Compound	Symmetry	Case	Method	Remark	Result
α-quartz silica	No. 154	Si self-interstitial, charge +1, spin 1/2, about C1 symmetry, nucleus: O with 2 Si at 1.59 to 1.60 Å, 3.29 Å from the atom with the most spin	r2SCAN on HSE06 geometries	the state is in doubt; in a test radical the isotropic part was over 25% off the all-electron value	isotropic ¹⁷O hyperfine constant A_iso -23.2 MHz; ¹⁷O anisotropic HFCC A_aniso (A∥ = A_iso + 2A_aniso) -4.66 MHz
clean Si(001)-(2×1) surface with Sb as the topmost atomic layer	-	neutral Sb atom on Si's site, 2.36 nm² slab cell	RPBE//r2SCAN+rVV10	r2SCAN+rVV10 missed its lab check	ΔE(9→2), negative when favorable -0.23 eV; E(layer 3, between dimer rows) − E(layer 9) -0.06 eV; E_seg(9→4), inter-row site, negative = favourable -0.07 eV; E(layer 4, under a dimer row) − E(layer 9) 0.08 eV; segregation energy to the 6th atomic layer from the 9th (negative = energetically favored) -0.01 eV
an isolated pair of neutral Ga and Ba atoms	-	lowest electronic state found	scalar-relativistic r2SCAN	-	highest occupied orbital eigenvalue εH at 0.7 Å -3.71 eV; highest occupied orbital eigenvalue εH at 0.8 Å -2.86 eV; highest occupied orbital eigenvalue εH at 0.9 Å -2.90 eV; highest occupied orbital eigenvalue εH at 1 Å -3.02 eV; highest occupied orbital eigenvalue εH at 1.1 Å -3.10 eV; highest occupied orbital eigenvalue εH at 1.2 Å -3.14 eV
bulk SiGe (F-43m) in which Sb substitutes for 6.25% of the Ge (N_Sb = 1.5×10²¹ cm⁻³)	-	ordered alloy, neutral dopants in a periodic supercell, undoped r2SCAN lattice parameters, without SOC	HSE06 on r2SCAN geometries	this method missed its lab check	calculated bandgap shift upon doping, measured between the host-like band edges -0.059 eV
β-Si3N4(0001) with 6.0 NH2 and 6.0 NH per nm²	-	etch step (*N)2(*NH)Si(SH) + H2O(g) → (*N)2Si(OH)(SH)···*NH2 (H2O adding across the Si-N back bond (to *NH)), 1.50 nm² cell	HSE06-D3(BJ)//r2SCAN+rVV10 with a CCSD(T) cluster correction	not checked against measurements	adsorption energy E_ads before reaction (negative = exothermic) -0.39 eV; ΔE (separated reactants → product) 0.82 eV
aluminum (Al)	No. 225	(111) cleavage with He occupying interstitial sites on the fracture plane, helium sheet concentration 3.63/nm², equivalent to 1 in every 4 primitive planar cells, neutral supercell, split at an interlayer distance of 2.30 Å	r²SCAN	the guests by themselves already part the crystal	rigid decohesion energy at an opening of 2.2 Å 0.498 J/m²; ideal work of separation (rigid, fully separated) 0.572 J/m²
ZrO2 in the polar orthorhombic Pca2_1 phase	-	monodomain (111) film at a biaxial strain of -2%, Voigt axes set with 1 on the long axis and 3 on the polarization vector counted from the fluorite structure	LDA	not checked against measurements	piezoelectric modulus e33 -2.40 C m⁻²; piezoelectric modulus e31 -0.97 C m⁻²; piezoelectric modulus e32 -1.93 C m⁻²; piezoelectric modulus e15 -0.13 C m⁻²; piezoelectric modulus e24 0.79 C m⁻²
pair of neutral Si and Ba atoms in vacuum	-	energetically lowest electronic state obtained	scalar-relativistic r2SCAN	-	highest occupied orbital eigenvalue εH at 0.6 Å -3.45 eV; highest occupied orbital eigenvalue εH at 0.7 Å -4.20 eV; highest occupied orbital eigenvalue εH at 0.8 Å -4.22 eV; highest occupied orbital eigenvalue εH at 0.9 Å -4.14 eV; highest occupied orbital eigenvalue εH at 1 Å -4.15 eV; highest occupied orbital eigenvalue εH at 1.1 Å -3.92 eV
amorphous InGaZnO4	-	Zn atom (bonded to 4 O at 1.94 to 2.02 Å), defect-free, quenched sample 7	r²SCAN	such values missed their lab check; a learned potential made the glass	⁶⁷Zn NQCC (C_Q) -11.0 MHz; quadrupolar asymmetry 0.68
amorphous indium gallium zinc oxide with an atomic ratio of In:Ga:Zn = 4:2:3	-	Zn atom (bonded to 4 O at 1.91 to 2.05 Å), defect-free, melt-quenched sample 1	r²SCAN	such values missed their lab check; a learned potential made the glass	⁶⁷Zn NQCC (C_Q) -13.0 MHz; quadrupolar asymmetry 0.41
the aqueous conversion of [MoO2(C6H5O2)(OH)(H2O)] (distorted octahedral, singlet, ligand bound by 1 phenolic O and 1 phenolic OH, protonated at coordinated phenolic O) to [MoO2(C6H5O2)(OH)(H2O)2] (octahedral, singlet, ligand bound by 1 phenolic O, protonated at phenolic O)	-	balanced by liquid water; ligand, in any protonation state: catecholate	ωB97M-V/SMD//B3LYP-D4 with no outer waters	not checked against measurements	standard Gibbs energy difference (products − reactants) at 25 °C 19.3 kJ mol⁻¹
Zr at the (10-12)[1-210] symmetric tilt grain boundary in hcp Ru	-	substituting on the most open Ru site, one solute atom per 0.69 nm²	r²SCAN	this method missed its lab check	E_seg relative to a substitutional site in bulk Ru (negative if bound) -1.01 eV